According to GGA-PBEsol, AuMnSb [#119] has a bulk modulus of 97 GPa.

At the MACE-MPA-0 (machine-learned potential) level, In₂Ga₄ScAlS₁₂ [#1] (remark: doubtful: it relaxed to a cell whose proportions differ from the given one's by over 8%; without LO-TO splitting) shows a highest zone-center phonon frequency of 373 cm⁻¹.